r2SCAN with a full core hole gives an O atom (of a hydroxyl; neighbours Zn at 2.03 Å (which has 4 O), Zn at 2.05 Å (4 O), In at 2.47 Å (6 O); H at 0.968 Å; 0.97 Å from the defect) at interstitial H (charge +1; as a hydroxyl; nearest metals Zn at 2.5 Å, Zn at 2.5 Å, In at 2.8 Å, Zn at 3.4 Å and In at 3.5 Å) in low-density a-InGaZnO4 (ρ = 5.53 g/cm³) (spectrum broadened by 1 eV, photon energies calibrated using the experimental ZnO peak) (remark: such values missed their lab check; a learned potential made the glass) an E_onset (O K-edge, σ = 0.25 Mb) of 532.96 eV, an absorption-weighted mean photon energy ⟨E⟩ at the O K edge from 528 to 548 eV of 538.89 eV, a position of the 1st of 3 absorption peaks at the O K edge of 535.3 eV, a hν at the 2nd of 3 O K-edge absorption maxima of 539.1 eV and an O K-edge XANES peak position (peak 3 of 3) of 545.4 eV. rev-vdW-DF2 predicts that the band of the C-C stretch of CH3 bonded to C (mixed with the rock of CH3 bonded to C; the 2nd highest in wavenumber of 3 such; 2 modes per cell) at the reacting site after the step N-H* + Mo(NtBu)2(NMe2)2 → N-Mo(NtBu)2(NMe2)* + HNMe2 on (0001) face of beta-Si3N4 carrying 6.0 NH2 sites and 6.0 NH sites per nm² (cell area 1.5 nm²) (remark: not checked against measurements; the product may have lower forms) has an IIR per cell (E ⊥ surface) of 0.6 km/mol. HSE06 on r2SCAN geometries predicts that Ni_Si at the C core of the 90° Shockley partial dislocation in SiC [F-43m, #216] (Burgers vector 1/6⟨112⟩, line along ⟨110⟩, glide plane (111), core structure: glide set, with the double-period reconstruction, one defect per 12.3 Å of line) (remark: the same calculation in r2SCAN missed its lab check in Si) has a binding energy to the dislocation (positive = attractive) for a mid-gap Fermi level, charge state 0 at the core and -1 in the bulk of 1.31 eV, an Eb to the dislocation (q = 0, Eb > 0 attractive) of 1.51 eV and an Eb to the dislocation (q = -1, Eb > 0 attractive) of 1.26 eV. RPBE on rescaled rev-vdW-DF2 geometries predicts that Ta in place of one Ni atom 3.4 Å below the ferromagnetic Ni(100) surface (remark: the same calculation in rev-vdW-DF2 missed its lab check on pure metals) has a Ta-on-Ni substitutional formation energy E_form with chemical potentials from the elemental solids (Ni ferromagnetic) of -0.90 eV and an impurity segregation energy, E(this site) − E(same site type 5.2 Å deep) of 0.02 eV. RPBE gives the vacancy–oxygen complex (Vac_Ca–O_i) in CaSi2 [R-3m, #166] (in a hole beside the vacant site) (remark: not checked against measurements; probably only metastable against splitting into two defects) a formation energy relative to the most stable O site in the extreme Ca-rich limit, where a native defect has zero formation energy of 2.53 eV, a formation energy relative to the most stable O site in the extreme Si-rich limit, where a native defect has zero formation energy of 0.28 eV and a relative formation energy of O (most stable site = 0) at chemical potentials midway between the two limits of 1.41 eV. RPBE ΔSCF on r2SCAN+rVV10 geometries predicts that a C atom (bonded to H and 2 C, and to Rh of the surface; one of 4 alike) of intact adsorbed RuCp2 on bare (111)-oriented rhodium surface (adsorption density 1.01 nm⁻²) (remark: not checked against measurements; partly dissociated, with a bond stretched by over 18%; at best metastable, as a reacted form is lower) has a C 1s core-level shift relative to C bonded to H, 2 C and Ru in gas-phase RuCp2 (adsorbate-free surface's work function added) of -1.31 eV. rev-vdW-DF2 gives the reaction Ni(tmeda)Cl* → Ni(tmeda)* + Cl* on Ni/Si-terminated NiSi(010) (axes b < a < c) (tmeda: tetramethylethylenediamine) (remark: this method puts whole depositions too far uphill) a reaction energy with each species adsorbed separately of -0.63 eV. HSE06-D3(BJ)//r2SCAN+rVV10 gives the reaction GaCl3(g) → GaCl2* + Cl* (dissociative adsorption; GaCl2 goes to the As atom and Cl to the Ga atom) at two bonded surface atoms (bare Ga and bare As) on clean (2×2)-reconstructed GaAs(111)A surface (1.66 nm² surface cell) (remark: not checked against measurements; other bonds change too) an energy of reaction, from isolated reactants to product of -2.79 eV. HSE06 hybrid DFT predicts that near-interface V_P, fully strained (pseudomorphic) In0.5Ga0.5P on GaAs(001) (6.3 Å into In0.5Ga0.5P from interface no. 1, site having 2 Ga and 2 In atoms as bonding partners) (remark: one site in one model; one charge is only metastable; includes a wider rearrangement of the stack; this method missed its lab check) has a (-1/-3) charge transition level above the VBM of GaAs of 1.34 eV, an E_CBM(GaAs) − ε(-1/-3) of -0.09 eV, a (-1/-3) charge transition level above the VBM of In0.5Ga0.5P of 1.69 eV, an E_CBM(In0.5Ga0.5P) − ε(-1/-3) of 0.06 eV, a (-2/-3) charge transition level above the VBM of GaAs of 1.33 eV and an E_CBM(GaAs) − ε(-2/-3) of -0.08 eV. binary-encounter-Bethe (BEB) theory on G0W0 levels//ωB97X-D3(BJ) gives gaseous Ir(Me-amd) (name: (N,N'-dimethylacetamidinato)iridium) (remark: not checked against measurements) a peak electron-impact total ionization cross section (TICS) of 27.2 Å² and an incident electron energy at maximum ionization cross section of 67 eV. HSE06 on r2SCAN geometries predicts that an In atom (bonded to 6 O; 3.12 Å from the defect) at interstitial H (charge +1; as a hydroxyl; nearest metals In at 2.4 Å, In at 2.6 Å, Ga at 3.0 Å, In at 3.1 Å and In at 3.3 Å) in amorphous InGaZnO_x (In/Ga/Zn molar ratio 3/2/1) (remark: such values missed their lab check, which had only other elements; a learned potential made the glass) has a quadrupole coupling constant C_Q of ¹¹⁵In of 159 MHz. transition-state theory on RPBE//r2SCAN+rVV10 predicts that the reaction O-Ta(NMe2)4* + H2O → O-Ta(NMe2)3(OH)* + HNMe2 (co-reactant's ligand exchange; following O-H* + Ta(NMe2)5 → O-Ta(NMe2)4* + HNMe2; the grafted Ta is bonded to one O and one OH of the surface) on hydroxylated monoclinic HfO2(-111), with 2.3 terminal OH and 2.3 bridging OH per nm² (1.31 nm² cell) (remark: r2SCAN+rVV10 missed its lab check on barriers; a barrierless path may exist; the barrier may be largely the molecule's release from another site) has a log10 k (s⁻¹) for barrier crossing from the adsorbed state, 400 °C of 1.2. LC-ωPBE-D3(BJ)/SMD//B3LYP-D4 predicts that the aqueous cleavage of the Ga-Sb bond of GaCl2(H2O)-SbH2 (a cluster model of GaSb) by H3PO4 (3 further explicit waters, etchant at 1 mol/L, a path on which the metal first binds the new group) (remark: this method missed its lab check; includes the metal's uptake of water; the metal may hold too few waters) has a relative Gibbs energy of the pre-reactive complex (25 °C, separated reactants as zero) of 4.7 kJ mol⁻¹, a Gibbs energy of the first transition state relative to the separated reactants (Ga-O forms, Ga-O breaks and 2 H transfers, 25 °C) of 30.7 kJ/mol, a ΔG(INT1) at 25 °C relative to separated reactants (scissile bond intact, incoming non-water ligand coordinated to the metal) of -20.5 kJ mol⁻¹, a Gibbs free energy of TS2 (2 H transfers) relative to the separated reactants at 25 °C of 51.1 kJ mol⁻¹, a G(INT2) − G(separated reactants) at 25 °C (bond intact, new non-aqua ligand on the metal) of 6.0 kJ mol⁻¹ and a Gibbs energy of the third transition state relative to the separated reactants (Ga-O forms and Ga-Sb breaks, 25 °C) of 33.7 kJ/mol. RPBE on r2SCAN geometries gives iridium diffusion via vacancies in Ru2Al3 [I4/mmm, #139] (substitutional on the Al site, paired with V_Al) (remark: the same calculation in r2SCAN missed its lab check; an upper bound) an Ea for diffusion at constant cv of 0.54 eV. r2SCAN meta-GGA predicts that Ni on La's site in hexagonal La2O3 [P-3m1] (net spin 4 μB at charge +1 and 3 μB at charge 0) (remark: the same atoms are lower as another defect; such values missed their lab check) has an effective phonon energy at charge +1, +1/0 configuration coordinate of 22 meV, a Franck–Condon energy EFC in final charge state 0, from the ground-state geometry of initial charge state +1 of 0.65 eV, a Huang–Rhys factor S for relaxation in charge state 0 from the geometry of charge state +1 of 17, an effective phonon energy at charge 0, +1/0 configuration coordinate of 28 meV and an emission bandwidth at 0 K for electron capture by a center of charge +1 of 0.42 eV. r2SCAN on r2SCAN+rVV10 geometries predicts that an O atom (bonded to H and C, and to Zr of the surface; donating an H bond to O) of intact adsorbed CF3COOH on hydroxylated m-ZrO2(-111) slab with 4.5 bridge-bonded OH per nm² of surface (adsorption density 0.75 nm⁻²) (remark: at best metastable, as a reacted form is lower; a bond of the surface opens) has a Bader atomic charge q(O) in the electronic ground state of -1.25 e, a Bader charge of O with the core hole (hole charge included) of -0.76 e and an adsorbate Bader electron gain in the core-hole state (overstates charge transfer) of 0.27. HSE06 hybrid DFT predicts that Sn on Zn's site in ZnTe [F-43m] (net spin 0 μB at charge +2 and 1 μB at charge +1) (remark: from an extrapolated curve; such barriers missed their lab check, and real ones can be far lower) has a classical thermal barrier for electron capture from the 1D configuration-coordinate model, starting charge state +2 of 1.08 eV. LAK ΔSCF on r2SCAN geometries predicts that a Ga atom (neighbours O at 1.82, 1.85, 1.89 and 1.92 Å; nearest metal Zn at 2.63 Å; 2.88 Å from the defect) at interstitial H (charge +1; as a hydroxyl; nearest metals Ga at 2.4 Å, Ga at 2.4 Å, Ga at 2.6 Å, Ga at 2.9 Å and Ga at 2.9 Å) in amorphous Ga-Zn oxide (Ga:Zn = 2:1) (remark: not checked against measurements; a learned potential made the glass; includes a lasting rearrangement of the glass; without the cell's charged background, about 0.2 eV higher per unit of positive charge) has an EB(Ga 2p) − ⟨EB(Ga 2p, defect-free film)⟩ of 0.23 eV. ωB97M-V with measured sublimation enthalpies and rev-vdW-DF2's formation energy of the solid predicts that the reaction 2 Ni(PF3)4(g) + 9/4 [AlH(CH3)2]2(g) → Ni2Al3(s) + 3/2 Al(CH3)3(g) + 8 PF3(g) + 9/2 CH4(g) (remark: this method missed its lab check) has a reaction enthalpy ΔH at T = 298 K of -2.13 eV. r2SCAN meta-GGA gives a Ga atom (bonded to 4 O; 3.98 Å from the defect) at interstitial H (charge -1; as H on metal; nearest metals Zn at 1.6 Å, In at 1.9 Å, In at 3.0 Å, In at 3.4 Å and In at 3.5 Å) in amorphous In-Ga-Zn oxide (In:Ga:Zn = 3:1:1) (remark: such values missed their lab check; a learned potential made the glass; usually not the lowest form at this charge) a ⁷¹Ga quadrupole coupling C_Q (eQV_zz/h) of 10.0 MHz and an asymmetry ηQ of the quadrupole coupling tensor of 0.49. r2SCAN meta-GGA predicts that a freestanding (111) thin film (t = 2.97 nm) of TaC [Fm-3m, #225] (23 atomic planes, both outermost planes Ta, [10-1] transport at 300 K, from projections onto atom-centered spheres) has a fraction of the ballistic conductance carried by layer 7 from the top (Ta) of 7.7 %, a fraction of the ballistic conductance carried by layer 8 from the top (C) of 2.1 %, a fraction of the ballistic conductance carried by layer 9 from the top (Ta) of 7.7 %, a fraction of the ballistic conductance carried by layer 10 from the top (C) of 1.7 %, a fraction of the ballistic conductance carried by layer 11 from the top (Ta) of 7.7 % and a fraction of the ballistic conductance carried by layer 12 from the top (C) of 2.0 %. ωB97M-V/C-PCM//B3LYP-D4 gives the aqueous cleavage of the Ge-Ge bond of Ge(GeH3)(OH)2-GeH3 (a cluster model of germanium) by HF2⁻ (no further explicit waters, etchant at 1 mol/L, associative path) (remark: this method missed its lab check; the change with temperature is unreliable; with so few waters the barrier may be far off; ωB97M-V's barriers for Ge and SiGe are far above those from measured etch rates) a base-10 logarithm of the per-bond Eyring rate in s⁻¹ at 80 °C and an etchant concentration of 1 mol L⁻¹ of -2.3. r2SCAN+rVV10 predicts that the reaction Si-O + H2S → Si-SH + H-O of one molecule with one Si-O bond in Si22C22O33H66 model of organosilicate glass (SiCOH) with a methyl-to-silicon ratio of 1 (transition state for one representative 1.63 Å bond, attacked Si coordinated to 3 O and 1 C, leaving O coordinated to 2 Si at 133° to that bond) (remark: the glass is a bond-switching model) has a net atomic charge on the attacked Si (Bader) of 3.01 e, a net Bader charge on the departing O of -1.53 e, a QTAIM charge of the molecule's S atom of -0.56 e and an atoms-in-molecules (AIM) net charge of the transferred hydrogen of 0.64 e. r2SCAN+rVV10 gives the reaction NH3(g) + H* → NH2* + H2(g) (exchange with a surface group; the molecule's H atom bonds to the surface group's H atom, and the rest of the molecule stays on the surface) at a surface In atom on H-covered InN(0001) surface (H-covered to 0.75 monolayer, 1.30 nm² periodic surface cell) (remark: the saddle covers only a later part of the step; the saddle may be that of another motion) a transition-state interatomic distance of the H–H bond made in the reaction of 0.77 Å, a TS bond length of the N–H bond that is cleaved of 2.27 Å, a TS bond length of the In–H bond that is cleaved of 4.28 Å and a lower limit of the transition-state imaginary frequency of 78 cm^-1. HSE06 hybrid DFT predicts that an O vacancy with 2 N in place of 2 O beside it near the interface of amorphous HfO2 on amorphous In2O3 (0.6 Å into the amorphous In2O3 from interface 1) (remark: one site in one model; a lower state of another sort isn't counted; a lower structure may be missing; includes a wider rearrangement of the stack; an unsure charge correction; not checked against measurements) has a passivation energy E_pass with N2 and O2 molecules as atom reservoirs, negative for exothermic, at mid-gap EF of amorphous In2O3 of 2.71 eV. PBEsol + harmonic transition-state theory on rescaled r2SCAN geometries and vibrations gives one additional F atom incorporated in an amorphous Mo2C matrix (averaged over the simulated samples, no tunneling contribution) (remark: not checked against measurements; a site's energy may be too low, if the glass itself settled; a most stable site has a host atom moved to another place, and a lower one may have been missed; an unconverged hop may be higher; for H in metallic glasses such barriers are mostly above the measured ones; a learned potential made the glass; may be off by several orders of magnitude) a log10 diffusivity (m²/s, 25 °C) of -43.9, a log10 diffusivity (m²/s, 100 °C) of -36.5 and a log10 diffusivity (m²/s, 400 °C) of -23.3. HISS gives a Si dangling bond (backed by two Si and one O) near the interface of HfSiO4 on Si(001) (0.6 Å into the Si from interface 2, the lower (001) face of Si against HfSiO4, total charge 0, reaction: Si• + H2S → Si-SH + H) (remark: one path at one site in one model; the bonds that change differ from those named; the released atom ends up bonded, not free; not checked against measurements) a ΔETS vs. DB⁰ + H2S(g) of 1.53 eV and a FS energy referenced to the separated reactants, neutral dangling bond and gas-phase H2S of 0.49 eV. HSE06 hybrid DFT gives interstitial hydrogen near the interface between amorphous ZrO2 and the underlying amorphous Al2O3 (within amorphous Al2O3, 0.3 Å off interface 2, attached to 1 O in charge state q = +1, to 2 Zr in charge state q = -1) (remark: one site in one model; its depth differs with its charge; this method missed its lab check; includes rebonding) a mass-weighted structural difference between the equilibrium geometries in charge states +1 and -1 of 12.2 amu^½ Å. rev-vdW-DF2 gives CH3N(C)CHCHO adsorbed on Co(0001) (remark: this method missed its lab check) an energy of formation from CH4(g), NH3(g), H2O(g) and H2(g) of 4.61 eV. r2SCAN+rVV10 predicts that the reaction Ge-Se + H2S → Ge-SH + H-Se of one molecule with one Ge-Se bond in amorphous GeSe2 (at one 2.36 Å bond picked as typical, with the attacked Ge bonded to 4 Se, and the leaving Se to 2 Ge at an angle of 102° to the bond, before the molecule comes) (remark: a learned potential made the glass) has a net atomic charge on the attacked Ge (Bader) of 0.96 e and a net Bader charge on the departing Se of -0.49 e. r2SCAN meta-GGA predicts that an O atom (bonded to 3 Ga; 2.56 Å from the defect) at an O vacancy with one H 2.2 Å away (charge -1; as H on metal; the missing O was bonded to 2 Ga and 1 Zn; the metals nearest to the vacant site are Ga at 1.6 Å, Ga at 1.7 Å, Zn at 2.4 Å, Ga at 3.0 Å and Ga at 3.1 Å) in amorphous gallium zinc oxide with an atomic Ga:Zn ratio of 5:1 (remark: not checked against measurements; a learned potential made the glass; metals trap two of the electrons; without the cell's charged background, about 0.2 eV higher per unit of positive charge; with the core hole its sign may differ) has an O 1s XPS binding energy shift (initial-state approximation) referenced to the mean of all O sites in the defect-free film of 0.53 eV and an initial-state oxygen 1s core-electron binding energy minus that of the same atom without the defect of 0.09 eV. r2SCAN meta-GGA predicts that an N vacancy with added 2 H near the interface of Al2SiO5 on GaN(0001) (1.5 Å into the GaN from interface 1, the Ga face, (0001), of GaN against Al2SiO5) (remark: one site in one model; the defect moves or rebonds away from this site; includes a wider rearrangement of the stack; not checked against measurements) has a binding energy (positive if bound) relative to 2 separate atoms of interstitial H 5.1 Å into the GaN (Fermi level at mid-gap of GaN) of 0.93 eV.